| formula | space group | case | method | remark | substitution energy [eV] |
|---|---|---|---|---|---|
| Mg4Sc3Ag | P4/mmm | Ti_Sc (14-fold site), 1 in 12 | GGA-PBEsol | - | 0.68 |
| Cs3RbK2Sb2 | P3m1 | Ba_K (site 1 of 2), 1 in 8 | GGA-PBEsol | - | -0.37 |
| Ba2HgSbBi | Cmc21 | Ge_Sb, 1 in 6 | r²SCAN | doubtful | 1.54 |
| In3Se4 | R-3m | Ir_In (6-fold site), 1 in 12 | rVV10 | doubtful | 1.00 |
| Ga2Al4N3As3 | P3m1 | Hg_Al (next to 4 As), 1 in 12 | optB86b-vdW | doubtful: it includes the strain energy of another functional's geometry | 1.60 |
| Hf2N2O | P21/m | As_N (4-fold site), 1 in 16 | GGA-PBEsol | doubtful: two programs disagree under PBEsol | 3.24 |
| fergusonite YNbO4 | C2/c | Br substituting for O (4-fold site), 1 in 16 | SevenNet-0 (machine-learned potential) | - | 4.57 |
| Au5InGe | P4/mmm | Zn_In, 1 in 4 | HSE | doubtful: it includes the strain energy of another functional's geometry | 0.08 |
| Ca4Au5Si3 | Cm | Sb substituting for Si (site 3 of 3), 1 in 9 | PET-OMat-S (machine-learned potential) | - | -0.06 |
| Au5AgGa2 | I4/mcm | Cu_Ag, 1 in 4 | r2SCAN+D3(BJ)-ATM | - | 0.10 |
| Sr5PtAg2 | P-1 | Co_Pt, 1 in 4 | HSE | doubtful: it includes the strain energy of another functional's geometry | 4.23 |
| TiS | P-6m2 | O_S, 1 in 18 | MACE-MPA-0 (machine-learned potential) | - | -0.54 |
| chalcopyrite CuGaTe2 | I-42d | Se_Cu, 1 in 16 | PET-OMat-S+D3(BJ) (machine-learned potential) | - | 1.52 |
| CaRu6P4 | P-6m2 | O_P (9-fold site), 1 in 12 | GGA-PBEsol | - | 4.20 |
| ZrPtSi | P63mc | Cu_Pt, 1 in 12 | GGA-PBEsol | - | 1.56 |
| Pt2B | P63/mmc | Ag_Pt, 1 in 16 | SCAN+rVV10 | doubtful: it includes the strain energy of another functional's geometry | 0.51 |
| Al6Ge5 | R-3c | Ru_Al, 1 in 24 | GGA-PBEsol | - | 0.73 |
| α-PbO | P4/nmm | Ti_Pb, 1 in 16 | HSE | doubtful: it includes the strain energy of another functional's geometry | -2.62 |
| V7Ni6 | R-3m | Fe substituting for V (6-fold site), 1 in 28 | MACE-MPA-0 (machine-learned potential) | - | 0.10 |
| Zr3W3Al2C4 | P-3m1 | Mn substituting for W (6-fold site), 1 in 12 | GGA-PBEsol | doubtful | 1.11 |
| HfZrZn4 | F-43m | Ga_Zn, 1 in 16 | PET-MAD-S 1.6 (machine-learned potential) | - | -0.57 |
| SnGe4Si | Pm | Pb_Sn (next to 3 Ge and 1 Si), 1 in 4 | PET-MAD-S 1.6 (machine-learned potential) | - | 0.58 |
| CsVP2S7 | C2 | Ge_P, 1 in 6 | optB88-vdW | doubtful: it includes the strain energy of another functional's geometry | -0.07 |
| NiBi2 | Pa-3 | Pb substituting for Bi, 1 in 16 | GGA-PBEsol | - | 0.30 |